Simulation summary

Crystal & Symmetry & System & Method & Ionization potential [eV] \\
\hline
KLaAg₆Sc₃TaO₁₂ & #149 & (112̄0) surface & DFT-r2SCAN & 5.24 \\
cyclododecasulfur (S) & - & (101) surface & r2SCAN+rVV10 & 6.16 \\
In2Ti2O7 & C2/m & (111) surface & DFT-r2SCAN & 7.09 \\
delafossite CuGaO2 & R-3m & (01-12) surface & DFT-r2SCAN & 4.92 \\
orthorhombic-I ZrO₂ & #61 & (121) surface & DFT-r2SCAN & 7.05 \\
ordered Ge₀.₅Si₀.₅O₂ & #13 & (021) surface & DFT-r2SCAN & 8.17 \\
Mg2Ti3O8 & R-3m & (0001) surface & DFT-r2SCAN & 5.77 \\
Fr₂AgBiBr₆ & #225 & (111) surface & DFT-r2SCAN & 5.85 \\
Cs₂SiAs₂ & #72 & (010) surface & DFT-r2SCAN & 2.08 \\
FeWBr₃Cl₃ & #51 & (011) surface & r2SCAN+U+rVV10 & 6.72 \\
Ga₂V₃S₆ & #164 & (0001) surface & DFT-r2SCAN & 3.95 \\
antifluorite Mg₂Ge & - & (111) surface & DFT-r2SCAN & 3.32 \\